First-principles data

With r2SCAN ΔSCF on r2SCAN+rVV10 geometries, we obtain for a C atom (bonded to 3 H and C) of intact adsorbed EtSH on pristine copper (100) substrate (adsorbed at a surface density of 0.99 × 10¹⁴ per cm²) (remark: not checked against measurements; the hole is probably overscreened in this small cell) a core-level C 1s binding-energy shift (relative to C bonded to 3 H and C in gaseous EtSH, after adding the adsorbate-free surface's work function) of -0.71 eV and a final-state (screening) part of the C 1s shift (relative to C bonded to 3 H and C in gaseous EtSH, after adding the adsorbate-free surface's work function) of -1.90 eV.
Calculations on a C atom (bonded to 2 C and N) of intact adsorbed aniline on hydroxylated monoclinic HfO2(-111), with 2.3 terminal OH, 2.3 bridging OH and 2.3 H2O per nm² (coverage 0.76 per nm²) with r2SCAN ΔSCF on r2SCAN+rVV10 geometries (remark: not checked against measurements) yield a core-level C 1s binding-energy shift (relative to C bonded to N and 2 C in gaseous aniline) of -0.31 eV, an initial-state part of the C 1s shift (relative to C bonded to N and 2 C in gaseous aniline) of 0.83 eV and a final-state (screening) part of the C 1s shift (relative to C bonded to N and 2 C in gaseous aniline) of -1.14 eV.